Simulation summary

Crystal & Space group & Case & Theory & Remark & Result \\
\hline
Y$_{4}$Zr$_{3}$O$_{12}$ & P$\bar{1}$ & chlorine-on-oxygen substitution, 2i position, fractional coordinates 0.41, 0.58, 0.18 & r²SCAN with HSE06 band edges & - & number of singly occupied orbitals in the +1 charge state 0.00; number of singly occupied orbitals in the 0 charge state 1; number of singly occupied orbitals in the -1 charge state 0.00 \\
SrSeO$_{3}$ & P2$_{1}$/c & sodium-on-strontium substitution & r²SCAN+rVV10 with HSE06 band edges & further charges may be stable & number of singly occupied orbitals in the 0 charge state 1; number of singly occupied orbitals in the -1 charge state 0.00 \\
AgAlP$_{2}$S$_{6}$ & Fdd2 & phosphorus-site vacancy & r²SCAN with HSE06 band edges & - & number of singly occupied orbitals in the +1 charge state 0.00; number of singly occupied orbitals in the 0 charge state 1; number of singly occupied orbitals in the -1 charge state 0.00 \\
LiB$_{13}$C$_{2}$ & Imma & boron-site vacancy, 4e site (0, 0.25, 0.86) & r²SCAN with HSE06 band edges & further charges may be stable & number of singly occupied orbitals in the +1 charge state 0.00; number of singly occupied orbitals in the 0 charge state 1; number of singly occupied orbitals in the -1 charge state 0.00 \\
Al2GeO5 & Pnnm & O vacancy, site 4g at 0.07 0.14 0 & r²SCAN with HSE06 band edges & further charges may be stable; The perfect crystal gains by a distortion that a defect or a carrier set off in another calculation, so it is probably unstable at 0 K, and these numbers are for the undistorted form & number of singly occupied orbitals in the +2 charge state 0.00; number of singly occupied orbitals in the +1 charge state 1; number of singly occupied orbitals in the 0 charge state 0.00 \\
Ag2B2SeS3 & C2 & S vacancy, site 4c at 0.26 0.22 0.35 & r²SCAN with HSE06 band edges & - & number of singly occupied orbitals in the +2 charge state 0.00; number of singly occupied orbitals in the 0 charge state 0.00; number of singly occupied orbitals in the -1 charge state 1; number of singly occupied orbitals in the -2 charge state 0.00 \\
Sr$_{2}$Zr$_{3}$O$_{8}$ & C2/m & oxygen-site vacancy, 4i position, fractional coordinates 0.4, 0, 0.55 & r²SCAN with HSE06 band edges & further charges may be stable & number of singly occupied orbitals in the +2 charge state 0.00; number of singly occupied orbitals in the +1 charge state 1; number of singly occupied orbitals in the 0 charge state 0.00 \\
α-La$_{2}$WO$_{6}$ & - & fluorine-on-oxygen substitution, site at 0 0.01 0.54, multiplicity 2, Wyckoff letter a & r²SCAN with HSE06 band edges & further charges may be stable & number of singly occupied orbitals in the +1 charge state 0.00; number of singly occupied orbitals in the 0 charge state 1 \\
MgPSeS$_{2}$ & C2/m & selenium-site vacancy & r²SCAN+rVV10 with HSE06 band edges & further charges may be stable & number of singly occupied orbitals in the +1 charge state 1; number of singly occupied orbitals in the 0 charge state 0.00 \\
cubic BaSnO$_{3}$ & Pm$\bar{3}$m & nitrogen-on-oxygen substitution & r²SCAN with HSE06 band edges & - & number of singly occupied orbitals in the +1 charge state 2; number of singly occupied orbitals in the 0 charge state 1; number of singly occupied orbitals in the -1 charge state 0.00 \\
Y$_{3}$CuSiS$_{7}$ & P6$_{3}$ & chromium-on-copper substitution & r²SCAN with HSE06 band edges & further charges may be stable & number of singly occupied orbitals in the +2 charge state 3; number of singly occupied orbitals in the +1 charge state 4; number of singly occupied orbitals in the 0 charge state 5 \\
Gd2S3-type Y$_{2}$O$_{3}$ & - & zirconium-on-yttrium substitution, Wyckoff 4c, x = 0.26, y = 0.25, z = 0.95 & r²SCAN with HSE06 band edges & further charges may be stable & number of singly occupied orbitals in the +1 charge state 0.00; number of singly occupied orbitals in the 0 charge state 1 \\
ordered Cd$_{0.2}$Zn$_{0.8}$Se & I$\bar{4}$m2 & selenium antisite on the cadmium site & r²SCAN with HSE06 band edges & - & number of singly occupied orbitals in the +2 charge state 0.00; number of singly occupied orbitals in the +1 charge state 1; number of singly occupied orbitals in the 0 charge state 0.00; number of singly occupied orbitals in the -1 charge state 1; number of singly occupied orbitals in the -2 charge state 0.00 \\
hexagonal Rb$_{3}$Sb & - & tin-on-antimony substitution & r²SCAN+rVV10 with HSE06 band edges & - & number of singly occupied orbitals in the +1 charge state 2; number of singly occupied orbitals in the 0 charge state 1 \\
MgZnSe2 & Cm & Mg vacancy, site 2a at 0 0 0 & r²SCAN+rVV10 with HSE06 band edges & - & number of singly occupied orbitals in the +2 charge state 0.00; number of singly occupied orbitals in the -1 charge state 1; number of singly occupied orbitals in the -2 charge state 0.00 \\
BaAu$_{2}$SnS$_{4}$ & C222$_{1}$ & nitrogen-on-sulfur substitution, Wyckoff 8c, x = 0.22, y = 0.32, z = 0.01 & r²SCAN+rVV10 with HSE06 band edges & further charges may be stable & number of singly occupied orbitals in the 0 charge state 1; number of singly occupied orbitals in the -1 charge state 0.00 \\
tetragonal BaTiO$_{3}$ & - & molybdenum-on-barium substitution & r²SCAN with HSE06 band edges & further charges may be stable; By its imaginary polar vibration the perfect crystal would distort at 0 K, and these numbers are for the undistorted form & number of singly occupied orbitals in the +4 charge state 0.00; number of singly occupied orbitals in the +3 charge state 1; number of singly occupied orbitals in the +2 charge state 2 \\
SrSi$_{7}$N$_{10}$ & Pc & aluminum-on-silicon substitution, site at 0.1 0.38 0.36, multiplicity 2, Wyckoff letter a & r²SCAN with HSE06 band edges & further charges may be stable & number of singly occupied orbitals in the 0 charge state 1; number of singly occupied orbitals in the -1 charge state 0.00 \\
Lu$_{2}$WO$_{6}$ & P2$_{1}$2$_{1}$2$_{1}$ & niobium-on-tungsten substitution & r²SCAN with HSE06 band edges & - & number of singly occupied orbitals in the +2 charge state 1; number of singly occupied orbitals in the +1 charge state 0.00; number of singly occupied orbitals in the 0 charge state 1; number of singly occupied orbitals in the -1 charge state 0.00 \\
Ca2ZnO3 & Cmc21 & O vacancy, site 4a at 0 0.37 0.05 & r²SCAN with HSE06 band edges & further charges may be stable & number of singly occupied orbitals in the +2 charge state 0.00; number of singly occupied orbitals in the +1 charge state 1; number of singly occupied orbitals in the 0 charge state 0.00 \\
BaCuSF & P4/nmm & lanthanum-on-barium substitution & r²SCAN with HSE06 band edges & further charges may be stable & number of singly occupied orbitals in the +1 charge state 0.00; number of singly occupied orbitals in the 0 charge state 1 \\
YCuS$_{2}$ & Pnma & zirconium-on-yttrium substitution & r²SCAN with HSE06 band edges & - & number of singly occupied orbitals in the +1 charge state 0.00; number of singly occupied orbitals in the 0 charge state 1; number of singly occupied orbitals in the -1 charge state 2 \\
double perovskite Ba$_{2}$YTaO$_{6}$ & Fm$\bar{3}$m & yttrium-site vacancy & r²SCAN with HSE06 band edges & The perfect crystal gains by a distortion that a defect or a carrier set off in another calculation, so it is probably unstable at 0 K, and these numbers are for the undistorted form & number of singly occupied orbitals in the +3 charge state 0.00; number of singly occupied orbitals in the +2 charge state 1; number of singly occupied orbitals in the +1 charge state 0.00; number of singly occupied orbitals in the -3 charge state 0.00 \\
K$_{2}$ThSeS$_{2}$ & C2/m & niobium-on-thorium substitution & r²SCAN+rVV10 with HSE06 band edges & - & number of singly occupied orbitals in the +2 charge state 1; number of singly occupied orbitals in the +1 charge state 0.00; number of singly occupied orbitals in the 0 charge state 1; number of singly occupied orbitals in the -1 charge state 2; number of singly occupied orbitals in the -2 charge state 3 \\
Ga$_{4}$GeSb$_{2}$Te & I$\bar{4}$2m & antimony-site vacancy & r²SCAN+rVV10 with HSE06 band edges & further charges may be stable & number of singly occupied orbitals in the +1 charge state 0.00; number of singly occupied orbitals in the -1 charge state 0.00; number of singly occupied orbitals in the -2 charge state 1; number of singly occupied orbitals in the -3 charge state 0.00 \\
Ag$_{2}$Zr(SeO$_{3}$)$_{2}$F$_{2}$ & Cmce & oxygen-site vacancy, on the 16g position, fractional coordinates 0.18, 0.07, 0.49 & r²SCAN with HSE06 band edges & further charges may be stable & number of singly occupied orbitals in the +2 charge state 0.00; number of singly occupied orbitals in the +1 charge state 1; number of singly occupied orbitals in the 0 charge state 0.00 \\
In$_{2}$Ti$_{2}$O$_{7}$ & C2/m & titanium self-interstitial & r²SCAN with HSE06 band edges & - & number of singly occupied orbitals in the +4 charge state 0.00; number of singly occupied orbitals in the +3 charge state 1; number of singly occupied orbitals in the +2 charge state 0.00; number of singly occupied orbitals in the +1 charge state 1; number of singly occupied orbitals in the 0 charge state 2 \\
BS2 & P21/c & P on S's site, site 4e at 0.39 0.74 0.78 & r²SCAN+rVV10 with HSE06 band edges & - & number of singly occupied orbitals in the +1 charge state 0.00; number of singly occupied orbitals in the 0 charge state 1; number of singly occupied orbitals in the -1 charge state 0.00 \\
Li$_{8}$Nb$_{2}$O$_{9}$ & P$\bar{1}$ & tungsten-on-niobium substitution, 2i position, fractional coordinates 0.24, 0.13, 0.64 & r²SCAN with HSE06 band edges & - & number of singly occupied orbitals in the +1 charge state 0.00; number of singly occupied orbitals in the 0 charge state 1 \\
Bi25GaO39 & P1 & Bi on Ga's site & r²SCAN with HSE06 band edges & further charges may be stable & number of singly occupied orbitals in the +2 charge state 0.00; number of singly occupied orbitals in the +1 charge state 1; number of singly occupied orbitals in the 0 charge state 0.00 \\
MgP4 & P21/c & Si on P's site, site 4e at 0.4 0.61 0.1 & r²SCAN with HSE06 band edges & - & number of singly occupied orbitals in the 0 charge state 1; number of singly occupied orbitals in the -1 charge state 0.00 \\
BaTeS$_{3}$ & Pnma & chlorine-on-sulfur substitution, Wyckoff 4c, x = 0.13, y = 0.25, z = 0.56 & r²SCAN+rVV10 with HSE06 band edges & - & number of singly occupied orbitals in the +1 charge state 0.00; number of singly occupied orbitals in the 0 charge state 1; number of singly occupied orbitals in the -1 charge state 0.00 \\